With HISS, we obtain for a vacancy of O in HfO2 in Pca21 (on the O site with 4 Hf neighbours at a mean 2.18 Å, net spin 0 μB at charge 0 and 1 μB at charge -1) (remark: from an extrapolated curve; such barriers missed their lab check, and real ones can be far lower) a height of the crossing point above the initial-state minimum in the configuration coordinate diagram, electron capture at q = 0 of 0.00 eV.